DFT results

formula  space group  case  functional  result
AlNiRhSc  No. 216  -  r²SCAN  unscreened intraband plasma energy 5.42 eV; energy of the lowest plasmon mode 15.40 eV; LSPR quality factor −ε′/ε″ (λ = 633 nm) 0.06; solar-weighted absorptance of an optically thick sample 45 %; visible transmittance T_vis at a film thickness of 10 nm 40 %; average interband ε₂ between 800 and 2500 nm 18
AgKPb2  No. 63  -  r²SCAN  average interband ε₂ between 800 and 2500 nm 20
GeSrZn  No. 194  -  r²SCAN  stiffness coefficient c11 131 GPa; stiffness coefficient c12 21.6 GPa; stiffness coefficient c13 25.4 GPa; stiffness coefficient c33 71.9 GPa; stiffness coefficient c44 35.8 GPa
Br6DyLiRb2  No. 225  -  r2SCAN+rVV10  n-type DOS effective mass 3.5 m0; effective density of states at the conduction band edge at 300 K 1.6e+20 cm⁻³; E_CB2 − E_CB1 0.00 eV; mh* 1.5 m0; density of states effective mass of holes 6.3 m0; effective density of states in the valence band at 300 K 3.9e+20 cm⁻³
As2BaNb2O11  No. 166  -  r2SCAN shifted to the HSE06 gap  real part of the refractive index at 589 nm with the electric field perpendicular to c 1.99; refractive index n in the crystallographic c direction at λ = 589 nm 1.95
Au2CaP4  No. 70  -  r²SCAN  CIELAB lightness L* 69; CIE 1976 a* coordinate -1; color parameter b* 2; CIELAB chroma 2
Se2Sn3Te  No. 71  119Sn Mössbauer spectrum  r2SCAN+rVV10  ⟨δ⟩ relative to CaSnO3 or SnO2 3.62 mm/s
Co2KS2  No. 139  -  r²SCAN  reflectivity at 450 nm 22 %; reflectivity at 550 nm 33 %; reflectivity at 633 nm 22 %; reflectivity at 650 nm 21 %
Y4Cu3Au  Pmm2  -  r²SCAN  DOS(EF) (with SOC) 0.78 per eV per atom
AlCo2Mn  No. 123  -  r²SCAN  calculated E_gap 0.0 eV
AuBaLaS2Te  No. 63  -  r2SCAN+rVV10 shifted to the HSE06 gap  real part of the refractive index for E ∥ a at 589 nm 2.96; refractive index n along [010] at λ = 589 nm 2.83; refractive index n in the crystallographic c direction at λ = 589 nm 2.86
GaPt2Ti  No. 139  -  r²SCAN  net magnetization 0.17 T; DOS spin polarization at EF 29 %